DFT results

rVV10 gives a sheet of As3Se4 (space group R-3m) (2 layers) (remark: doubtful) a cleavage energy of 0.4 J m-2.
mBEEF predicts that a neutral sulfur-on-selenium antisite (site 2 of 3) in ordered CdS₀.₂Se₀.₆Te₀.₂ (space group Cm, no. 8) (30-atom supercell, elemental reference states) (remark: doubtful: it includes the strain energy of another functional's geometry) has a defect formation enthalpy ΔH_f of -0.1 eV.
DFT (r2SCAN) gives the (11-20) surface of ScTaN2 (space group P63/mmc) (6.1 Å film) an average nearest-neighbor distance of 2.071 Å, a film thickness (nucleus to nucleus) of 4.639 Å and a shortest nearest-neighbor distance of 1.952 Å.
r2SCAN+SOC predicts that Hf3Zr6N (space group Cmc21) has a formation energy of -0.4 eV per atom.
SevenNet-0 (machine-learned potential) gives Ga substituting for Sn in TaSn2 (space group I4/mcm) (1 in 16) an energy of substitution of 0.0 eV.
PBEsol+DMFT predicts that a titanium atom occupying a scandium lattice site in NiPt₉Sc₂ (space group P4/mmm, no. 123) (1 out of 4) has a largest screened d-shell local moment in the paramagnetic phase of 0.541 μB and a max. d-shell μ_inst of 1.559 μB.
optB88-vdW predicts that a neutral sulfur vacancy defect (site 1 of 3) in Hf₃S₃Se₇Ta₂ (space group P3m1, no. 156) (45-atom supercell, elemental reference states) (remark: doubtful: it includes the strain energy of another functional's geometry) has a defect formation enthalpy ΔH_f of 3.4 eV.
DFT (r2SCAN) predicts that the (112̄0) surface plane of BeS₂Se₂Zn₃ (space group R3m, no. 160) (5.7 Å thick layer) has a surface energy γ of 0.5 J m-2.
vdW-DF3-opt1 gives a gallium atom occupying an indium lattice site in InLa₂NSr (space group P2/m, no. 10) (1 out of 6) a mean density of states in a window of roughly ±0.4 eV centred on E_F of 0.638 states/eV per atom.
PET-MAD-S 1.6 (machine-learned potential) gives a tungsten atom occupying a tantalum lattice site in O₆SrTa₃ (space group R3m, no. 160) (1 out of 15) an energy of substitution of 2.2 eV.
HSEsol predicts that Al₈Cu₃Ru (space group Pm3̄m, no. 221) has a mean density of states in a window of roughly ±0.4 eV centred on E_F of 0.347 states/eV per atom.
DFT (PBEsol) gives a bismuth atom occupying a niobium lattice site (site 1 of 2) in N₇Nb₄Ta₃ (space group I4/mmm, no. 139) (25% Bi-doped) a mean density of states in a window of roughly ±0.4 eV centred on E_F of 0.401 states/eV per atom.